{"compound": "WS3", "space_group": "No. 191", "method": "GGA-PBE", "density of states within about 0.4 eV of the Fermi level [states/eV per atom]": 0.554}